* Si(100)-(2×1) with the dangling bond of each dimer atom saturated by H, band of the umbrella of CH3 bonded to Si (3 modes per cell) at the reacting site after the step Si-H* + SiMe3(NMe2) → Si-SiMe3* + HNMe2, 1.2 nm² per periodic cell: PBEsol (remark: the product may have lower forms) intensity-weighted ⟨ν̃_harm⟩ 1199 cm⁻¹
* β-Si3N4(0001) with 6.0 NH2/nm² and 6.0 NH/nm², band of the antisymmetric N-H stretch of hydrogen-bonded NH2 bonded to Si (the lower in wavenumber of 2 such; 3 modes per cell) at the reacting site after the step N-MoF5* + N2H4 → N-MoF4(NHNH2)* + HF (earlier: MoF6 binds at N-H and loses F as HF; one surface proton had also moved), 1.5 nm² per periodic cell: r2SCAN+rVV10 (remark: such values missed their lab check in r2SCAN+rVV10; the product may have lower forms) intensity-weighted ⟨ν̃_harm⟩ 3563 cm⁻¹, ν̃_harm with H replaced by ²H 2623 cm⁻¹
* a-SiO2 surface at a coverage of 4.1 OH/nm², band of the torsion of OH bonded to Si (one mode per cell) at the reacting site before the step O-H* + O-Hf(C5H5)(NMe2)2* → (O)2Hf(C5H5)(NMe2)* + HNMe2 (earlier: HfCp(NMe2)3 binds at O-H and loses NMe2 as HNMe2), 1.5 nm² per periodic cell: rev-vdW-DF2 (remark: such values missed their lab check in r2SCAN+rVV10; one small patch, and a learned potential made the glass) vibrational frequency in the harmonic approximation 871 cm⁻¹
* m-HfO2, Si–Nb complex (Si_Hf–Nb_Hf), charge +1, C1 symmetry, local vibrational mode: the 2nd highest of 2, mainly a stretch of O-Si: RPBE at r2SCAN's lattice (remark: its lab check passed, but had no case like this; may lie within the host's longitudinal optical band) vibrational frequency in the harmonic approximation 837 cm⁻¹